First-principles data

GW (G0W0 from PBE) predicts that InAl2N3 [P-3m1, no. 164] has a theoretical band gap of 3.64 eV. DFT (LDA) predicts that wurtzite ZnS [P63mc, no. 186] (P = 10 GPa) has a theoretical band gap of 2.65 eV. Measurements on ZnS (2H, P63mc) at ambient pressure find a band gap of 3.91 eV (2 K, gap at Gamma).